Within rev-vdW-DF2//r2SCAN+rVV10, the reaction SnH4(g) → SnH3* + H* (dissociative adsorption) at the two atoms of the upper terrace's last dimer (bare Si and bare Si) on clean Si(001)-2×1 with rebonded SB steps (4.73 nm² cell) (remark: not checked against measurements; a structure isn't fully relaxed; the steps were kept buckled, though a level form with spins is lower in some methods; the surface has already gained unpaired spins) is found to have an adsorption energy before reaction (negative if bound) of -0.45 eV.
Within HSE06-D3(BJ)//r2SCAN+rVV10 with a ωB97M-V cluster correction, the reaction N-SiH2(NH2)* + NH3 → N-SiH(NH2)2* + H2 (co-reactant's ligand exchange; following N-H* + SiH2(NEt2)2 → N-SiH2(NEt2)* + HNEt2 and then N-SiH2(NEt2)* + NH3 → N-SiH2(NH2)* + HNEt2; the grafted Si is bonded to one NH of the surface) on β-Si3N4(0001) surface with 6.0 NH2/nm² and 6.0 NH/nm² (1.50 nm² cell) (remark: not checked against measurements) is found to have a reactant adsorption energy (negative if bound) of -0.40 eV, an E_rxn (non-interacting reactants to non-interacting products) of -0.49 eV, an energy change on going from infinitely separated reactants to surface-bound products, before any desorb of -0.55 eV and a desorption energy of the gas-phase product of 0.07 eV.